With DFT (PBE), we obtain for BiNaTeSe (P3m1, No. 156) (periodic 2/2 multilayer) a calculated band gap of 0.82 eV.

Calculations on a free-standing 2D crystal of GeBi$_{2}$SeTe$_{3}$ (2L, θ = 180°, Se atop Bi) with r2SCAN+rVV10 (remark: doubtful) yield an electron affinity χ of 4.11 eV.

With PET-OMat-S (machine-learned potential), we obtain for Ti$_{2}$PBr (P$\bar{6}$m2, No. 187) a cell volume per atom of 17.3 Å³/atom.

Calculations on a free-standing 2D crystal of GaInO$_{2}$ with r2SCAN+D3(BJ) (remark: doubtful) yield an electron affinity χ of 6.41 eV.

With DFT (LDA), we obtain for VSnSe4 (P2/m) (remark: doubtful: it includes the strain energy of another functional's geometry) a ΔE$_{f}$ of -0.44 eV atom⁻¹.

Calculations on a free-standing 2D crystal of CdI$_{2}$ (2L, θ = 0°, I aligned over a deeper I atom) with DFT (PBEsol) yield a calculated band gap of 2.28 eV.

Calculations on a free-standing 2D crystal of HfSTe (2L, parallel, top-layer S over bottom-layer Te) with PBE+D3(BJ) yield a lattice parameter a of 3.666 Å, an average nearest-neighbour interatomic distance of 2.665 Å, a thickness between the outermost atoms of 10.51 Å and a vertical separation of the two layer centers of 7.104 Å.

Calculations on HfTiTa2N4 (Pmm2) (1 + 1 superlattice) with DFT (PBE) yield a cell volume per atom of 10.7 Å³/atom.

Calculations on InGaAl2P4 (P-4m2) (1 + 1 superlattice) with DFT (r2SCAN) (remark: doubtful) yield an electron effective mass of 0.32 mₑ.

With DFT (LDA), we obtain for a sheet of GaTe (two layers, parallel, Te over a hollow) (remark: doubtful) an electron affinity χ of 4.27 eV.

With DFT (PBE), we obtain for VMgAs$_{2}$ (P6$_{3}$/mmc, No. 194) a density of electronic states g(E) within roughly 0.4 eV on either side of the Fermi level of 0.403 states/eV per atom, a spin polarisation of the electronic states near the Fermi level of -13.39 % and a maximum spin magnetic moment on a single atom of 0.833 μB.

With PBE+D3(BJ), we obtain for a free-standing 2D crystal of TaS$_{2}$ (untwisted bilayer, S facing a hollow of the other layer) an electron work function of 5.92 eV.